Calculated properties

formula & space group & method & remark & SnP–SiP mixing energy (R3m endmembers as reference) [meV/atom] \\
\hline
SnSi2P3 & P1 & hybrid DFT (HSE06) & doubtful: it includes the strain energy of another functional's geometry & 21.27 \\